Computed values

Task: estimate the PET-MAD-S 1.6 (machine-learned potential) result for ordered In₀.₂₅Al₀.₇₅As₀.₂₅Sb₀.₇₅ (space group P3m1, no. 156) (in the InGa₃AsSb₃ lattice).
Answer: lowest zone-centre optic mode frequency (negative when imaginary) 32.41 cm⁻¹

Task: estimate the r²SCAN result for TaRh₃Zn₂ (space group P4/mmm, no. 123).
Answer: D_calc 11.99 g/cc, mean nearest-neighbour (NN) spacing 2.629 Å, unit cell dimension a 3.136 Å, lattice constant c 8.734 Å and average distance from the Rh site to its first coordination shell 2.813 Å

Q: What does PET-OMAD-S (machine-learned potential) give for SrTaIr (space group P4/nmm, no. 129)?
A: The compression modulus is 65 GPa.

Q: What does optB88-vdW give for ZrInSeS (space group R3m, no. 160) (remark: without LO-TO splitting)?
A: The highest phonon wavenumber at q = 0 (without LO–TO splitting) is 304 cm⁻¹.

Task: estimate the LDA result for CoTeI (space group Pmmn, no. 59) (pressurized to 3 GPa).
Answer: density of states N(E) averaged over approximately EF ± 0.2 eV 0.606 states/eV per atom

Q: What does r²SCAN give for CaAu₂GeS₄ (space group I222, no. 23)?
A: The D_calc is 5.476 g/cc, the mean nearest-neighbour (NN) spacing is 2.335 Å, the unit cell dimension a is 6.310 Å, the b-axis length is 6.980 Å, the lattice constant c is 8.742 Å and the mean bond length between the Au site and its 5 nearest neighbours is 2.877 Å.

Task: estimate the rev-vdW-DF2 result for Fe3InSn2 (space group P6/mmm) (remark: not the ground state).
Answer: E_form 0.00 eV per atom

Q: What does DD-r2SCANH give for K₃LuTa₂O₈ (space group P3̄m1, no. 164) (in the K₃LuV₂O₈ lattice)?
A: The theoretical minimum direct band gap is 7.758 eV.

Task: estimate the LDA result for cubic lithium sulfide.
Answer: Poisson's ratio (Voigt–Reuss–Hill average) 0.189, longitudinal sound velocity vl (polycrystalline) 7.327 km s⁻¹, polycrystalline transverse sound velocity 4.536 km s⁻¹ and Debye temperature ΘD from the average sound velocity 611.7 K

Q: What does LAK give for Ba₂ScFeO₆ (space group Fm3̄m, no. 225) (remark: not the ground state)?
A: The largest single-site spin moment (m_max) is 2.732 μB.

Task: estimate the r²SCAN result for CsNa₂SbSe₂S₂ (space group Fmm2, no. 42).
Answer: average S nearest-neighbor distance 2.345 Å

Task: estimate the r²SCAN result for Mg4Se3Te (space group Cm) (remark: without LO-TO splitting).
Answer: highest phonon wavenumber at q = 0 (without LO–TO splitting) 309 cm⁻¹